crystal	symmetry	case	theory	remark	substitution energy [eV]
MgY2Al	P4/mmm	Sn substituting for Al, 1 in 8	r2SCAN meta-GGA	-	-0.8
Sc2PBi	No. 194	As_{Bi} defect, on 1 of 8 sublattice sites	OFR2	doubtful: it includes the strain energy of another functional's geometry	-1.1
TiS	No. 187	Cu_{Ti} defect, on 1 of 18 sublattice sites	SG4	doubtful: it includes the strain energy of another functional's geometry	3.7
Co2B	I4/mcm	Na substituting for Co, 1 in 16	MACE-MPA-0 (machine-learned potential)	-	3.2
CoAg	R-3m	Ru substituting for Co, 1 in 16	r2SCAN meta-GGA	doubtful: it includes the strain energy of another functional's geometry	0.1
Al4CuIr3La2	No. 21	Ga_{Al} defect (site 2 of 3), on 1 of 12 sublattice sites	optB88-vdW	doubtful: it includes the strain energy of another functional's geometry	0.6
Ga2Te5	I4/m	Al substituting for Ga, 1 in 16	WC	doubtful: it includes the strain energy of another functional's geometry	-0.3
Ta4SrO11	No. 182	Ge_{O} defect (site 3 of 3), on 1 of 22 sublattice sites	HSE06 hybrid DFT	-	8.2
YSc4In3N8	P2/m	Lu substituting for Sc (site 2 of 2), 1 in 12	BEEF-vdW	doubtful: it includes the strain energy of another functional's geometry	0.2
Ta2PtSe6	-	Mo_{Ta} defect in a sheet, on 1 of 6 sublattice sites	r2SCAN meta-GGA	-	1.5
AlInSc4N6	No. 156	O_{N} defect (site 1 of 6), on 1 of 24 sublattice sites	r2SCAN+rVV10	-	-2.8
SnCdPSb	No. 1	Pb_{Sn} defect, on 1 of 10 sublattice sites	r2SCAN meta-GGA	-	0.5
Rh3ScSi7	No. 167	In_{Si} defect (9-fold site), on 1 of 28 sublattice sites	vdW-DF2	doubtful: it includes the strain energy of another functional's geometry	0.8
orthorhombic perovskite ZnGeO3	-	Te_{Zn} defect, on 1 of 8 sublattice sites	DFT (PBEsol)	-	4.7
Zn6SeTe5	No. 25	Cd_{Zn} defect (site 1 of 4), on 1 of 12 sublattice sites	GAM	doubtful: it includes the strain energy of another functional's geometry	0.0
Ge2As2Te5	No. 164	Cl_{Ge} defect, on 1 of 8 sublattice sites	rev-vdW-DF2	-	0.0
ZrSc5N6	No. 12	O_{N} defect (site 2 of 2), on 1 of 18 sublattice sites	HSE06 hybrid DFT	-	-2.1
monoclinic Ag2CO3	-	Ga_{Ag} defect, on 1 of 12 sublattice sites	PET-OMat-S (machine-learned potential)	-	-1.0
CoHf6P2	No. 157	Mo_{Hf} defect (14-fold site), on 1 of 18 sublattice sites	PET-OMAD-S (machine-learned potential)	-	0.4
chalcopyrite CuAlSe2	I-42d	In substituting for Cu, 1 in 10	PET-MAD-S 1.6 (machine-learned potential)	-	1.3
CuLa2CsSe4	No. 63	Sb_{Se} defect (next to 1 Cu), on 1 of 16 sublattice sites	DFT (PBEsol)	-	3.0
AlGaSb2	No. 122	Hg_{Al} defect, on 1 of 10 sublattice sites	optB86b-vdW	doubtful: it includes the strain energy of another functional's geometry	1.0
Ba2Pt6BGe	R-3m	O substituting for B, 1 in 4	DFT (PBEsol)	-	0.0
Ga4CaO7	No. 15	Ta_{Ca} defect, on 1 of 4 sublattice sites	DFT (PBEsol)	doubtful	5.8
Sr4Ba3O7	No. 71	P_{O} defect (site 4 of 4), on 1 of 14 sublattice sites	r2SCAN meta-GGA	-	5.3
Sn3Ti5	No. 193	La_{Ti} defect (15-fold site), on 1 of 20 sublattice sites	r2SCAN+SOC	doubtful: it includes the strain energy of another functional's geometry	0.5
Nb3Ca2O8	No. 12	Bi_{Nb} defect (site 2 of 2), on 1 of 6 sublattice sites	DFT (PBEsol)	-	3.9
FeB-type TiSi	-	Cd_{Si} defect, on 1 of 16 sublattice sites	PET-OMat-S (machine-learned potential)	-	2.5
Rh2LaP2	No. 69	As_{P} defect (4-fold site), on 1 of 12 sublattice sites	PET-OMAD-S (machine-learned potential)	-	0.7
NbWS4	R3m	As substituting for S (site 3 of 8), 1 in 24	HSE06+D3(BJ)	doubtful: this method may have relaxed the cell to another structure than the given one	2.4
Ta2NbB6	P-31m	Pb substituting for Ta, 1 in 6	HSE06 hybrid DFT	-	8.4
AlGaBa	No. 129	Hg_{Ga} defect, on 1 of 8 sublattice sites	HSE06 hybrid DFT	doubtful: it includes the strain energy of another functional's geometry	0.3